r2SCAN+rVV10 predicts that a freestanding (100)-oriented monoclinic HfO2 (P21/c) thin film with a thickness of 6 cation layers (zero adsorbate coverage) (remark: not checked against measurements) has a cation sublattice layer spacing L1–L2 (L1 at the surface, both faces averaged) of 2.189 Å, a cation sublattice layer spacing L2–L3 (L1 at the surface, both faces averaged) of 2.787 Å and a cation sublattice layer spacing L3–L4 (L1 at the surface, both faces averaged) of 2.234 Å.
r2SCAN+rVV10 gives a polar o-phase (Pca21) ZrO2 (111) film with 2 layers of metal ions and vacuum on both sides (polarization along c, H2O adsorbed on both sides, 4 per side per 46 Å² surface cell) (remark: not checked against measurements) a d_1,2 (cation layers numbered from the P+ surface) of 3.002 Å.